Relaxed structures from a DFT study of the reaction Ga-N-H* + TiCl4 → Ga-N-TiCl3* + HCl (next cycle's ligand exchange; following N-H* + GaMe3 → N-GaMe2* + CH4 and then N-GaMe2* + NH3 → N-GaMe(NH2)* + CH4 and then N-GaMe(NH2)* + NH3 → N-Ga(NH2)2* + CH4; the grafted Ga is bonded to one N and one NH2 of the surface) on β-Si3N4(0001) with 6.0 NH2 and 6.0 NH per nm²

They can include metastable forms, forms that only their symmetry keeps from distorting, and reference structures, such as a clean host or a free molecule. Many lattices were held, and may come from another functional. Learned potentials proposed many of the starting structures, and made any amorphous part.

A slab (4 Cl, 1 Ga, 48 H, 71 N, 45 Si and 1 Ti atoms), relaxed in r2SCAN+rVV10 with the first 60 atoms held:
170
Lattice="13.1581 0 0 -6.5791 11.3953 0 0 0 27.5" pbc="T T F"
H 10.907 0.976 6
H 6.859 1.361 6
H 1.971 1.461 6
H 4.328 4.775 6
H 0.28 5.159 6
H 8.55 5.26 6
H -2.251 8.573 6
H 6.859 8.958 6
H 1.971 9.058 6
H 4.546 1.866 6.36
H -0.657 2.727 6.36
H 9.268 3.005 6.359
H -2.033 5.664 6.36
H 5.922 6.525 6.36
H 2.69 6.803 6.359
H 4.546 9.463 6.36
H -0.657 10.323 6.36
H -3.89 10.602 6.359
N 8.772 0 7.197
Si 10.487 0.212 7.197
Si 7.731 1.378 7.197
Si 1.52 2.207 7.197
N -0.203 2.392 7.197
N 4.609 2.426 7.197
N 8.752 2.779 7.197
N 2.193 3.798 7.197
Si 3.908 4.011 7.197
Si 1.152 5.177 7.197
Si 8.099 6.006 7.197
N -1.97 6.225 7.197
N 6.376 6.19 7.197
N 2.173 6.577 7.197
N -4.386 7.597 7.197
Si -2.672 7.809 7.197
Si 7.731 8.975 7.197
Si 1.52 9.804 7.197
N -0.203 9.989 7.197
N 4.609 10.023 7.197
N -4.406 10.375 7.197
N 4.386 0 8.649
N 10.985 1.02 8.649
N 1.97 1.372 8.649
N 6.782 1.406 8.649
Si 5.059 1.591 8.649
Si -1.152 2.42 8.649
Si 9.251 3.586 8.649
N -2.193 3.798 8.649
N 4.406 4.818 8.649
N 0.203 5.205 8.649
N 8.549 5.171 8.649
Si -1.52 5.39 8.649
Si 5.427 6.218 8.649
Si 2.672 7.384 8.649
N 4.386 7.597 8.649
N -2.173 8.617 8.649
N 1.97 8.969 8.649
N 6.782 9.003 8.649
Si 5.059 9.188 8.649
Si -1.152 10.017 8.649
Si -3.908 11.183 8.649
N 8.77 -0.001 10.119
Si 10.49 0.203 10.094
Si 7.734 1.385 10.1
Si 1.508 2.208 10.102
N -0.216 2.394 10.091
N 4.615 2.412 10.097
N 8.76 2.787 10.092
N 2.196 3.798 10.123
Si 3.915 4.002 10.109
Si 1.162 5.187 10.103
Si 8.095 6.013 10.092
N -1.952 6.213 10.097
N 6.367 6.199 10.097
N 2.183 6.593 10.1
N -4.381 7.603 10.114
Si -2.66 7.795 10.099
Si 7.735 8.981 10.093
Si 1.506 9.806 10.1
N -0.219 9.987 10.094
N 4.617 10.013 10.105
N -4.411 10.388 10.098
N 10.979 1.014 11.536
N 6.784 1.399 11.547
Si 9.259 3.609 11.535
N 8.594 5.197 11.527
N 6.783 8.974 11.547
N 1.943 1.37 11.556
Si 5.065 1.57 11.554
Si -1.16 2.407 11.552
N -2.182 3.801 11.648
N 4.411 4.809 11.569
N 0.232 5.224 11.561
Si -1.487 5.387 11.558
Si 5.425 6.217 11.561
Si 2.672 7.404 11.559
N 4.385 7.605 11.644
N -2.161 8.592 11.553
N 1.965 8.984 11.559
Si 5.058 9.204 11.586
Si -1.167 10.003 11.554
Si -3.934 11.191 11.565
N -2.212 11.379 11.649
N -0.155 2.431 12.937
N 4.55 2.413 12.942
N 8.694 2.767 12.907
N 6.437 6.195 12.94
N -1.977 6.253 12.949
N -0.159 10.021 12.933
Si 10.477 0.222 12.996
Si 7.713 1.378 13.012
Si 1.541 2.212 13.02
Si 3.911 3.993 13.02
Si 1.164 5.168 13.029
Si 8.126 5.989 12.991
N 2.174 6.548 12.957
Si -2.658 7.817 13.017
Si 7.741 8.909 12.966
Si 1.539 9.836 13.002
N 4.601 10.06 12.998
N -4.459 10.315 12.955
N 8.773 0.024 13.142
N 2.2 3.801 13.138
N -4.36 7.569 13.125
H 4.083 1.78 13.597
H -0.463 3.158 13.588
H -3.707 10.284 13.647
H -0.501 10.698 13.617
H 9.183 3.076 13.737
H -2.329 5.615 13.659
H 5.955 5.687 13.698
H 2.837 6.677 13.722
N 10.962 1.072 14.429
N 6.749 1.299 14.435
N 2.123 1.406 14.426
H 11.889 1.486 14.382
N 4.575 4.71 14.443
N 0.18 5.071 14.441
N 8.605 5.168 14.443
N -2.274 8.733 14.42
N 6.777 8.821 14.475
N 2.031 9.059 14.486
H 1.78 0.478 14.633
H 6.029 1.994 14.564
H 1.659 8.121 14.598
H -1.313 8.981 14.604
Ga 4.777 9.103 14.628
H 8.015 4.403 14.743
H -0.459 5.821 14.657
H 10.318 1.73 14.846
H 4.244 5.626 14.771
H 6.957 7.897 14.862
H 4.601 4.067 15.226
H 8.783 5.783 15.228
H 7.164 9.483 15.167
H 7.227 1.076 15.298
H 2.063 1.966 15.27
H 0.63 4.709 15.272
H -2.784 8.528 15.268
H 1.723 9.627 15.271
N 4.257 7.435 15.365
H 4.477 11.271 15.577
H 5.006 7.104 15.974
H 3.473 7.605 15.989
N 4.657 10.379 16.155
H 3.752 10.174 16.578
Cl -5.462 10.533 16.915
Cl -0.247 2.018 17.331
Ti 5.611 11.312 17.688
Cl 10.098 0.698 18.256
Cl 5.86 10.231 19.595

A slab (4 Cl, 1 Ga, 48 H, 71 N, 45 Si and 1 Ti atoms), relaxed in r2SCAN+rVV10 with the first 60 atoms held:
170
Lattice="13.1581 0 0 -6.5791 11.3953 0 0 0 27.5" pbc="T T F"
H 10.907 0.976 6
H 6.859 1.361 6
H 1.971 1.461 6
H 4.328 4.775 6
H 0.28 5.159 6
H 8.55 5.26 6
H -2.251 8.573 6
H 6.859 8.958 6
H 1.971 9.058 6
H 4.546 1.866 6.36
H -0.657 2.727 6.36
H 9.268 3.005 6.359
H -2.033 5.664 6.36
H 5.922 6.525 6.36
H 2.69 6.803 6.359
H 4.546 9.463 6.36
H -0.657 10.323 6.36
H -3.89 10.602 6.359
N 8.772 0 7.197
Si 10.487 0.212 7.197
Si 7.731 1.378 7.197
Si 1.52 2.207 7.197
N -0.203 2.392 7.197
N 4.609 2.426 7.197
N 8.752 2.779 7.197
N 2.193 3.798 7.197
Si 3.908 4.011 7.197
Si 1.152 5.177 7.197
Si 8.099 6.006 7.197
N -1.97 6.225 7.197
N 6.376 6.19 7.197
N 2.173 6.577 7.197
N -4.386 7.597 7.197
Si -2.672 7.809 7.197
Si 7.731 8.975 7.197
Si 1.52 9.804 7.197
N -0.203 9.989 7.197
N 4.609 10.023 7.197
N -4.406 10.375 7.197
N 4.386 0 8.649
N 10.985 1.02 8.649
N 1.97 1.372 8.649
N 6.782 1.406 8.649
Si 5.059 1.591 8.649
Si -1.152 2.42 8.649
Si 9.251 3.586 8.649
N -2.193 3.798 8.649
N 4.406 4.818 8.649
N 0.203 5.205 8.649
N 8.549 5.171 8.649
Si -1.52 5.39 8.649
Si 5.427 6.218 8.649
Si 2.672 7.384 8.649
N 4.386 7.597 8.649
N -2.173 8.617 8.649
N 1.97 8.969 8.649
N 6.782 9.003 8.649
Si 5.059 9.188 8.649
Si -1.152 10.017 8.649
Si -3.908 11.183 8.649
Si 10.488 0.2 10.081
Si 7.732 1.387 10.102
Si 1.512 2.209 10.101
N -0.213 2.395 10.089
N 4.615 2.412 10.097
N 8.764 2.785 10.098
N 2.197 3.798 10.12
Si 3.916 4.003 10.109
Si 1.163 5.188 10.102
Si 8.094 6.007 10.098
N -1.952 6.216 10.096
N 6.366 6.196 10.099
N 2.18 6.594 10.1
N -4.384 7.599 10.117
Si -2.664 7.796 10.099
Si 7.733 8.979 10.096
Si 1.502 9.804 10.101
N -0.222 9.986 10.096
N 4.619 10.015 10.105
N -4.412 10.386 10.096
N 2.191 11.394 10.12
N 10.973 1.027 11.521
N 6.782 1.396 11.55
Si -1.155 2.421 11.543
Si 9.264 3.608 11.545
N 8.585 5.192 11.542
N 1.935 1.368 11.555
Si 5.062 1.571 11.555
N -2.175 3.809 11.639
N 4.406 4.809 11.57
N 0.235 5.222 11.562
Si -1.482 5.394 11.555
Si 5.417 6.218 11.559
Si 2.668 7.406 11.56
N 4.38 7.606 11.632
N -2.169 8.593 11.553
N 1.955 8.984 11.563
N 6.783 8.976 11.553
Si 5.06 9.198 11.587
Si -1.176 10.004 11.552
Si -3.937 11.19 11.563
N -2.217 11.382 11.644
Si 10.442 0.183 12.919
N 4.546 2.413 12.943
N 8.738 2.746 12.922
N 6.424 6.206 12.939
N -1.982 6.26 12.943
N -0.176 10.023 12.934
Si 7.709 1.388 13.018
Si 1.543 2.205 13.025
N -0.169 2.427 12.951
Si 3.906 3.993 13.023
Si 1.168 5.172 13.033
Si 8.109 5.999 13.001
N 2.174 6.552 12.959
Si -2.665 7.822 13.021
Si 7.735 8.917 12.982
Si 1.516 9.824 13.01
N 4.598 10.061 12.992
N -4.454 10.315 12.95
N 8.76 0.018 13.135
N 2.193 3.796 13.132
N -4.367 7.572 13.13
H 4.075 1.782 13.598
H -0.44 3.203 13.567
H -3.709 10.297 13.649
H -0.52 10.69 13.625
H -2.249 5.622 13.686
H 5.934 5.727 13.708
H 2.832 6.697 13.728
H 8.912 3.288 13.765
H 11.944 1.5 14.173
N 10.996 1.118 14.355
N 6.762 1.324 14.446
N 2.136 1.396 14.418
N 4.561 4.716 14.446
N 0.179 5.071 14.436
N -2.277 8.723 14.428
N 8.524 5.153 14.462
N 6.785 8.865 14.495
N 2.008 9.065 14.491
H 1.797 0.463 14.614
H 10.393 1.893 14.62
H 6.022 2.002 14.562
H 1.647 8.127 14.628
H -1.319 8.97 14.624
H -0.424 5.839 14.69
Ga 4.78 9.162 14.68
H 7.799 4.558 14.848
H 4.238 5.645 14.751
H 6.959 7.95 14.905
H 11.051 0.437 15.168
H 4.533 4.087 15.242
H 8.89 5.735 15.206
H 7.171 9.538 15.184
H 7.253 1.141 15.313
H 2.013 1.938 15.268
H 0.576 4.622 15.252
N 4.257 7.451 15.326
H -2.812 8.559 15.27
H 1.737 9.643 15.283
H 5.01 7.118 15.93
H 3.487 7.614 15.97
N 4.668 10.421 16.134
H 3.715 10.354 16.502
Cl -0.229 2.142 16.811
Cl -5.495 10.607 16.941
Ti 12.076 0.071 17.461
Cl 10.016 1.163 17.787
Cl 5.479 10.518 19.467

A slab (4 Cl, 1 Ga, 48 H, 71 N, 45 Si and 1 Ti atoms), relaxed in r2SCAN+rVV10 with the first 60 atoms held:
170
Lattice="13.1581 0 0 -6.5791 11.3953 0 0 0 27.5" pbc="T T F"
H 10.907 0.976 6
H 6.859 1.361 6
H 1.971 1.461 6
H 4.328 4.775 6
H 0.28 5.159 6
H 8.55 5.26 6
H -2.251 8.573 6
H 6.859 8.958 6
H 1.971 9.058 6
H 4.546 1.866 6.36
H -0.657 2.727 6.36
H 9.268 3.005 6.359
H -2.033 5.664 6.36
H 5.922 6.525 6.36
H 2.69 6.803 6.359
H 4.546 9.463 6.36
H -0.657 10.323 6.36
H -3.89 10.602 6.359
N 8.772 0 7.197
Si 10.487 0.212 7.197
Si 7.731 1.378 7.197
Si 1.52 2.207 7.197
N -0.203 2.392 7.197
N 4.609 2.426 7.197
N 8.752 2.779 7.197
N 2.193 3.798 7.197
Si 3.908 4.011 7.197
Si 1.152 5.177 7.197
Si 8.099 6.006 7.197
N -1.97 6.225 7.197
N 6.376 6.19 7.197
N 2.173 6.577 7.197
N -4.386 7.597 7.197
Si -2.672 7.809 7.197
Si 7.731 8.975 7.197
Si 1.52 9.804 7.197
N -0.203 9.989 7.197
N 4.609 10.023 7.197
N -4.406 10.375 7.197
N 4.386 0 8.649
N 10.985 1.02 8.649
N 1.97 1.372 8.649
N 6.782 1.406 8.649
Si 5.059 1.591 8.649
Si -1.152 2.42 8.649
Si 9.251 3.586 8.649
N -2.193 3.798 8.649
N 4.406 4.818 8.649
N 0.203 5.205 8.649
N 8.549 5.171 8.649
Si -1.52 5.39 8.649
Si 5.427 6.218 8.649
Si 2.672 7.384 8.649
N 4.386 7.597 8.649
N -2.173 8.617 8.649
N 1.97 8.969 8.649
N 6.782 9.003 8.649
Si 5.059 9.188 8.649
Si -1.152 10.017 8.649
Si -3.908 11.183 8.649
Si 10.485 0.201 10.08
Si 7.73 1.386 10.101
Si 1.514 2.209 10.1
N -0.212 2.393 10.087
N 4.615 2.414 10.096
N 8.763 2.786 10.099
N 2.197 3.799 10.12
Si 3.916 4.004 10.11
Si 1.163 5.188 10.102
Si 8.093 6.008 10.1
N -1.954 6.214 10.097
N 6.365 6.197 10.1
N 2.181 6.594 10.1
N -4.384 7.599 10.118
Si -2.664 7.796 10.099
Si 7.733 8.979 10.097
Si 1.502 9.804 10.099
N -0.222 9.985 10.095
N 4.619 10.016 10.105
N -4.412 10.386 10.096
N 2.189 11.394 10.115
N 10.966 1.03 11.52
N 6.779 1.391 11.546
Si -1.15 2.417 11.541
Si 9.261 3.611 11.545
N 8.584 5.196 11.547
N 1.942 1.37 11.551
Si 5.06 1.572 11.554
N -2.175 3.805 11.644
N 4.405 4.811 11.571
N 0.234 5.22 11.561
Si -1.482 5.392 11.555
Si 5.417 6.22 11.562
Si 2.668 7.406 11.561
N 4.38 7.611 11.637
N -2.171 8.596 11.552
N 1.957 8.984 11.56
N 6.784 8.979 11.556
Si 5.063 9.202 11.586
Si -1.176 10.005 11.551
Si -3.936 11.193 11.561
N -2.217 11.383 11.643
Si 10.449 0.183 12.922
N -0.163 2.41 12.941
N 4.548 2.414 12.942
N 8.728 2.756 12.927
N 6.423 6.21 12.943
N -1.982 6.265 12.938
N -0.175 10.023 12.932
Si 7.706 1.387 13.013
Si 1.542 2.202 13.022
Si 3.905 3.994 13.024
Si 1.165 5.169 13.033
Si 8.107 6.008 13.008
N 2.171 6.551 12.958
Si -2.666 7.826 13.022
Si 7.734 8.926 12.988
Si 1.516 9.827 13.004
N 4.608 10.07 12.993
N -4.453 10.321 12.951
N 8.763 0.02 13.122
N 2.192 3.795 13.132
N -4.369 7.581 13.132
H 4.077 1.783 13.597
H -0.46 3.137 13.597
H -0.516 10.692 13.624
H 8.751 3.374 13.74
H -2.166 5.637 13.712
H 5.93 5.738 13.716
H 2.827 6.695 13.728
H -3.709 10.308 13.65
H 10.455 2.202 14.045
N 10.856 1.292 14.307
N 6.765 1.317 14.444
N 2.144 1.397 14.417
N 4.561 4.717 14.448
N 0.175 5.084 14.439
N -2.273 8.721 14.431
H 11.858 1.43 14.472
N 8.498 5.15 14.469
N 6.787 8.891 14.507
N 2.011 9.07 14.484
H 1.788 0.473 14.624
H 6.025 1.995 14.56
H 1.645 8.135 14.625
H -1.316 8.976 14.623
H -0.375 5.883 14.715
Ga 4.765 9.163 14.672
H 4.235 5.645 14.756
H 7.743 4.651 14.928
H 6.979 7.992 14.944
H 10.414 1.026 15.202
H 4.538 4.086 15.242
H 0.557 4.605 15.244
H 9.031 5.649 15.168
H 7.149 9.592 15.177
H 7.279 1.168 15.305
H 2.033 1.951 15.262
N 4.257 7.448 15.322
H -2.806 8.559 15.273
H 1.744 9.653 15.274
H 5.009 7.13 15.936
H 3.484 7.618 15.962
N 4.606 10.409 16.108
H 3.648 10.335 16.464
Cl -0.324 2.228 16.67
Cl -5.626 10.685 17.017
Ti 11.937 0.162 17.338
Cl 9.79 1.316 17.353
Cl 5.103 10.812 19.408

A slab (4 Cl, 1 Ga, 48 H, 71 N, 45 Si and 1 Ti atoms), relaxed in r2SCAN+rVV10 with the first 60 atoms held:
170
Lattice="13.1581 0 0 -6.5791 11.3953 0 0 0 27.5" pbc="T T F"
H 10.907 0.976 6
H 6.859 1.361 6
H 1.971 1.461 6
H 4.328 4.775 6
H 0.28 5.159 6
H 8.55 5.26 6
H -2.251 8.573 6
H 6.859 8.958 6
H 1.971 9.058 6
H 4.546 1.866 6.36
H -0.657 2.727 6.36
H 9.268 3.005 6.359
H -2.033 5.664 6.36
H 5.922 6.525 6.36
H 2.69 6.803 6.359
H 4.546 9.463 6.36
H -0.657 10.323 6.36
H -3.89 10.602 6.359
N 8.772 0 7.197
Si 10.487 0.212 7.197
Si 7.731 1.378 7.197
Si 1.52 2.207 7.197
N -0.203 2.392 7.197
N 4.609 2.426 7.197
N 8.752 2.779 7.197
N 2.193 3.798 7.197
Si 3.908 4.011 7.197
Si 1.152 5.177 7.197
Si 8.099 6.006 7.197
N -1.97 6.225 7.197
N 6.376 6.19 7.197
N 2.173 6.577 7.197
N -4.386 7.597 7.197
Si -2.672 7.809 7.197
Si 7.731 8.975 7.197
Si 1.52 9.804 7.197
N -0.203 9.989 7.197
N 4.609 10.023 7.197
N -4.406 10.375 7.197
N 4.386 0 8.649
N 10.985 1.02 8.649
N 1.97 1.372 8.649
N 6.782 1.406 8.649
Si 5.059 1.591 8.649
Si -1.152 2.42 8.649
Si 9.251 3.586 8.649
N -2.193 3.798 8.649
N 4.406 4.818 8.649
N 0.203 5.205 8.649
N 8.549 5.171 8.649
Si -1.52 5.39 8.649
Si 5.427 6.218 8.649
Si 2.672 7.384 8.649
N 4.386 7.597 8.649
N -2.173 8.617 8.649
N 1.97 8.969 8.649
N 6.782 9.003 8.649
Si 5.059 9.188 8.649
Si -1.152 10.017 8.649
Si -3.908 11.183 8.649
Si 10.483 0.203 10.081
Si 7.73 1.385 10.097
Si 1.512 2.206 10.103
N -0.213 2.393 10.09
N 4.608 2.412 10.093
N 8.766 2.783 10.096
N 2.195 3.797 10.122
Si 3.914 4.003 10.108
Si 1.164 5.187 10.103
Si 8.094 6.008 10.098
N -1.954 6.214 10.097
N 6.365 6.197 10.1
N 2.183 6.592 10.102
N -4.383 7.599 10.114
Si -2.662 7.797 10.1
Si 7.735 8.979 10.092
Si 1.503 9.804 10.101
N -0.222 9.984 10.097
N 4.619 10.018 10.106
N -4.411 10.386 10.097
N 2.189 11.393 10.105
N 10.965 1.034 11.521
N 6.773 1.394 11.532
Si -1.151 2.415 11.547
Si 9.261 3.603 11.545
N 8.591 5.191 11.539
N 6.782 8.973 11.544
N 1.936 1.365 11.557
Si 5.058 1.571 11.551
N -2.176 3.803 11.647
N 4.396 4.816 11.568
N 0.231 5.217 11.56
Si -1.486 5.389 11.554
Si 5.417 6.22 11.562
Si 2.667 7.407 11.564
N -2.166 8.593 11.553
N 1.963 8.984 11.558
Si 5.062 9.209 11.59
Si -1.165 10.001 11.562
Si -3.935 11.188 11.568
N 4.382 7.613 11.651
N -2.215 11.377 11.654
Si 10.441 0.197 12.923
N 4.536 2.424 12.929
N 8.719 2.752 12.923
N 6.428 6.19 12.94
N -1.974 6.259 12.943
N -0.165 9.997 12.949
Si 7.691 1.384 13.006
Si 1.531 2.202 13.024
N -0.177 2.39 12.956
Si 3.894 3.999 13.019
Si 1.155 5.173 13.033
Si 8.115 5.996 12.998
N 2.161 6.555 12.962
Si -2.659 7.82 13.019
Si 7.736 8.906 12.966
Si 1.534 9.83 13.009
N 4.621 10.089 12.999
N -4.459 10.311 12.959
N 8.757 0.028 13.07
N 2.18 3.796 13.14
N -4.361 7.569 13.115
H 4.097 1.788 13.599
H -0.479 3.108 13.619
H -3.694 10.26 13.637
H -0.487 10.691 13.629
H -2.202 5.625 13.701
H 5.931 5.7 13.702
H 2.796 6.716 13.745
H 8.783 3.341 13.751
H 10.522 2.179 14.156
N 10.803 1.224 14.395
N 6.728 1.286 14.407
N 2.132 1.394 14.421
N 4.552 4.725 14.443
N 0.166 5.078 14.447
N -2.285 8.722 14.43
N 8.52 5.156 14.466
N 6.757 8.797 14.456
N 2.116 9.151 14.497
H 1.823 0.448 14.594
H 6.011 1.979 14.558
H -1.335 8.997 14.626
H 11.773 1.243 14.71
H -0.388 5.886 14.699
Ga 4.726 9.159 14.665
H 4.214 5.638 14.774
H 6.887 7.844 14.791
H 1.74 8.245 14.751
H 7.775 4.624 14.904
H 10.181 0.934 15.197
H 4.587 4.081 15.226
H 8.998 5.695 15.176
H 7.186 9.393 15.17
H 7.228 1.028 15.261
H 2.057 1.934 15.275
H 0.634 4.7 15.262
H -2.816 8.542 15.271
H 1.954 9.821 15.26
N 4.245 7.465 15.381
H 5.017 7.141 15.965
H 3.497 7.644 16.048
N 4.949 10.394 16.156
H 3.988 10.697 16.488
Cl 8.831 0.331 16.691
Cl -0.386 1.923 16.951
Cl -5.067 10.25 17.089
Ti 6.032 11.109 17.381
Cl 5.248 10.703 19.393

A slab (4 Cl, 1 Ga, 48 H, 71 N, 45 Si and 1 Ti atoms), relaxed in r2SCAN+rVV10 with the first 60 atoms held:
170
Lattice="13.1581 0 0 -6.5791 11.3953 0 0 0 27.5" pbc="T T F"
H 10.907 0.976 6
H 6.859 1.361 6
H 1.971 1.461 6
H 4.328 4.775 6
H 0.28 5.159 6
H 8.55 5.26 6
H -2.251 8.573 6
H 6.859 8.958 6
H 1.971 9.058 6
H 4.546 1.866 6.36
H -0.657 2.727 6.36
H 9.268 3.005 6.359
H -2.033 5.664 6.36
H 5.922 6.525 6.36
H 2.69 6.803 6.359
H 4.546 9.463 6.36
H -0.657 10.323 6.36
H -3.89 10.602 6.359
N 8.772 0 7.197
Si 10.487 0.212 7.197
Si 7.731 1.378 7.197
Si 1.52 2.207 7.197
N -0.203 2.392 7.197
N 4.609 2.426 7.197
N 8.752 2.779 7.197
N 2.193 3.798 7.197
Si 3.908 4.011 7.197
Si 1.152 5.177 7.197
Si 8.099 6.006 7.197
N -1.97 6.225 7.197
N 6.376 6.19 7.197
N 2.173 6.577 7.197
N -4.386 7.597 7.197
Si -2.672 7.809 7.197
Si 7.731 8.975 7.197
Si 1.52 9.804 7.197
N -0.203 9.989 7.197
N 4.609 10.023 7.197
N -4.406 10.375 7.197
N 4.386 0 8.649
N 10.985 1.02 8.649
N 1.97 1.372 8.649
N 6.782 1.406 8.649
Si 5.059 1.591 8.649
Si -1.152 2.42 8.649
Si 9.251 3.586 8.649
N -2.193 3.798 8.649
N 4.406 4.818 8.649
N 0.203 5.205 8.649
N 8.549 5.171 8.649
Si -1.52 5.39 8.649
Si 5.427 6.218 8.649
Si 2.672 7.384 8.649
N 4.386 7.597 8.649
N -2.173 8.617 8.649
N 1.97 8.969 8.649
N 6.782 9.003 8.649
Si 5.059 9.188 8.649
Si -1.152 10.017 8.649
Si -3.908 11.183 8.649
N 8.772 0 10.125
Si 10.493 0.202 10.098
Si 7.742 1.394 10.1
Si 1.504 2.205 10.102
N -0.218 2.397 10.092
N 4.616 2.409 10.092
N 8.756 2.8 10.097
N 2.19 3.797 10.128
Si 3.911 3.994 10.1
Si 1.155 5.186 10.103
Si 8.087 6.009 10.105
N -1.964 6.214 10.093
N 6.36 6.19 10.096
N 2.183 6.585 10.091
N -4.388 7.601 10.134
Si -2.666 7.8 10.105
Si 7.733 8.989 10.103
Si 1.509 9.806 10.092
N -0.215 9.975 10.097
N 4.612 10.008 10.1
N -4.397 10.387 10.092
N 10.981 1.02 11.539
Si 5.084 1.567 11.541
Si 2.676 7.391 11.544
N 1.971 8.969 11.54
Si -3.894 11.198 11.546
N 1.957 1.369 11.551
N 6.801 1.417 11.552
Si -1.167 2.418 11.55
Si 9.241 3.614 11.561
N -2.197 3.807 11.647
N 4.405 4.793 11.56
N 0.211 5.233 11.557
N 8.528 5.189 11.566
Si -1.512 5.395 11.561
Si 5.412 6.199 11.55
N -2.169 8.591 11.567
N 6.787 9.024 11.559
Si 5.06 9.206 11.585
Si -1.145 9.982 11.569
N -2.172 11.375 11.639
N 4.39 7.595 11.66
N -0.156 2.423 12.927
N 4.555 2.414 12.915
N 8.739 2.75 12.945
N 6.411 6.2 12.933
N -2.041 6.255 12.941
N 2.195 6.509 12.935
N -4.376 10.328 12.929
Si 10.496 0.237 13.007
Si 7.72 1.383 13.021
Si 1.536 2.2 13.015
Si 3.894 3.977 13.004
Si 1.139 5.153 13.02
Si 8.107 6.011 13.039
Si -2.701 7.827 13.036
Si 7.728 8.991 13.004
Si 1.584 9.839 12.977
N -0.121 9.986 12.955
N 4.546 10.054 12.964
N 8.783 0.028 13.168
N 2.188 3.792 13.16
N 8.739 7.612 13.198
H 4.144 1.785 13.606
H 9.503 2.691 13.622
H -0.486 3.107 13.611
H -2.434 5.618 13.636
H 2.988 6.39 13.564
H -3.606 10.248 13.597
H -0.456 10.68 13.628
H 5.959 6.696 13.693
H 1.963 7.978 14.343
N 10.915 1.178 14.391
N 6.717 1.276 14.419
N 2.11 1.388 14.421
N 0.14 5.091 14.419
N -2.272 8.738 14.433
N 2.225 8.966 14.382
N 6.721 9.216 14.439
H 11.884 1.426 14.532
N 4.365 4.761 14.469
N 8.647 5.203 14.457
H 1.905 0.41 14.555
H 6.028 2 14.566
H 8.367 4.244 14.604
H 5.362 4.819 14.643
H -0.524 5.841 14.551
H -1.295 8.926 14.605
Ga 4.391 9.112 14.61
H 6.673 10.224 14.589
H 4.124 6.588 15.246
H 10.471 0.906 15.257
H 7.199 1.054 15.28
H 2.072 1.907 15.288
H 3.908 4.383 15.294
H 0.633 4.9 15.283
H 8.613 5.74 15.315
H -2.75 8.475 15.286
H 7.132 8.827 15.293
H 1.849 9.311 15.265
H 5.633 7.121 15.476
N 4.662 7.42 15.481
N 4.36 9.909 16.397
H 3.526 10.411 16.689
H 5.154 10.483 16.667
Cl 2.174 7.85 17.269
Cl 6.817 8.328 17.476
Ti 4.466 8.014 17.586
Cl 4.704 5.835 18.141
Cl 4.303 9.182 19.482
